CoPtCu5 [Cm] | PET-OMat-S (machine-learned potential) | volume 12.4 Å³/atom
trigonal Ba1 Mg2 O8 P2 [No. 147], (0001) biaxial strain, ε_∥ = -3%, ε_⊥ = 0 | TASK | mean electron effective mass 0.56 m_e
monoclinic Ba2 Ir1 La1 O6 [No. 12] | vdW-DF-cx | density of states within about 0.2 eV of the Fermi level 0.416 states/eV per atom | spin polarisation near the Fermi level -63.35 % | largest spin moment on one atom 1.023 μB
monoclinic Cd1 Hg1 Te4 Zn2 [No. 6], (001) biaxial strain, ε = -1.2% | hybrid DFT (HSE06) | longest distance from Te to its first shell of neighbours 2.811 Å | strain normal to the (001) plane 1.061 %
rhombohedral Ba1 F6 Rh1 [No. 166] | vdW-DF | net magnetic moment 0.12 μB/atom
tetragonal Al7 P1 Sb6 [No. 119], +1.5% strain along the [100] axis, no transverse cell relaxation | hybrid DFT (HSE06) | mean distance to the nearest neighbour 2.625 Å | shortest distance from P to its first shell of neighbours 2.480 Å | longest distance from P to its first shell of neighbours 2.498 Å
trigonal Al4 As3 Ga4 P5 [No. 156] | PET-OMat-S (machine-learned potential) | shear modulus (Hill average) 43.63 GPa | Young's modulus (Hill average) 108.9 GPa | elastic constant C11 134.4 GPa | elastic constant C12 47.39 GPa | elastic constant C13 31.80 GPa | elastic constant C33 156.2 GPa
orthorhombic Co4 Ga3 Mn1 [No. 47] | MACE-MPA-0 (machine-learned potential) | formation energy -0.26 eV/atom
tetragonal In1 Nb1 Ru1 Sc1 [No. 99] | DFT (r2SCAN) | formation energy -0.40 eV/atom
rhombohedral Ga4 Ir1 Ru3 [No. 166] | DFT (r2SCAN) | formation energy -0.40 eV/atom
Hf5CrMn6 [Immm] | DFT (r2SCAN) (remark: doubtful) | net magnetic moment 1.21 μB/atom
tetragonal Hg1 Pb4 Te5 [No. 139], (001) biaxial strain, ε = +1% | DFT-PBEsol | volume 32.8 Å³/atom
rock-salt ZnO [No. 225], uniaxially strained by +0.75% along [001] | hybrid DFT (HSE06) | calculated band gap 2.67 eV; vs measured: unstrained ZnO (phase not stated): band gap 3.37 eV (intrinsic ZnO)
orthorhombic Al2 Fe3 Mn1 [No. 65] | PET-OMat-S (machine-learned potential) | lowest optical phonon at the zone centre (negative if imaginary) 113.0 cm⁻¹
V6CrRu [Cmmm], at 5 GPa | DFT-PBEsol | volume 12.5 Å³/atom
tetragonal Pd2 Pt1 Tl1 [No. 123] | LAK | formation energy -0.10 eV/atom